| formula | symmetry | case | theory | ΔEf [eV/atom] |
|---|---|---|---|---|
| MnNb2S4 | Pnnm | - | r²SCAN+rVV10 | -1.32 |
| shandite (Ni3Pb2S2) | - | - | r2SCAN | -0.38 |
| Lu4NiGa | Imm2 | NM calculation | r2SCAN | -0.40 |
| Ir2CuSn4P | I-42m | - | r2SCAN | 0.34 |
| BaLa2H6 | I4/mmm | - | r2SCAN | -0.66 |
| NaGdCu2F8 | I422 | - | r2SCAN | -2.90 |
| KRh3Pb2 | P6/mmm | - | r2SCAN | 0.05 |
| KLiSiF6 | P63mc | - | r²SCAN0 | -3.45 |
| Pr2Mn2O7 | Fd-3m | - | r²SCAN+U | -2.71 |
| ReNCl5 | P-1 | - | r²SCAN+rVV10 | -0.69 |
| Li5Hg2As3Se12 | P-4 | - | r2SCAN | -0.50 |
| OH2I2 | P21 | - | r²SCAN+D4 | -0.59 |